{"compound": "Ru2Ge3", "space_group": "Pbcn", "method": "Boltzmann equation in r2SCAN", "fractional contribution of intermode tunnelling to κph at T = 300 K from the phonon Boltzmann equation in r2SCAN [%]": 20.57, "highest-to-lowest directional ratio of lattice thermal conductivity κl at 300 K obtained by solving the BTE with r2SCAN force constants": 1.37, "κ_lat along the lowest-conductivity axis (T = 300 K, BTE, r²SCAN) [W/(m K)]": 2.33, "average relative linewidth ⟨Γ/ω⟩ at 300 K from the r2SCAN phonon Boltzmann equation [%]": 1.56, "r2SCAN BTE lattice thermal conductivity at 300 K, averaged over x, y and z [W/(m K)]": 2.69, "mean phonon thermal conductivity κph at 300 K and 50 nm grain size calculated with the r2SCAN functional [W/(m K)]": 1.8}
{"compound": "Na3Sr3GaP4(10-10) surface", "space_group": "P63mc", "method": "r2SCAN+rVV10", "E_surf [J/m²]": 0.62}